First-principles data

At the SOGGA level, Cd5PbTe3S3 (#1) shows a volume of 30 Å³/atom.